Computed values

With r²SCAN+rVV10, we obtain for the reaction Cr(CO)6 → Cr(CO)5* + CO (neutral ligand's displacement) on hydroxylated monoclinic HfO2(-111), with 2.3 terminal OH and 2.3 bridging OH per nm² (1.31 nm² cell) a d(Cr–O) at the TS (bond formed) of 2.86 Å, a d(Cr–C) at the TS (bond cleaved) of 2.91 Å and a νi(TS), lower bound of 127 cm-1.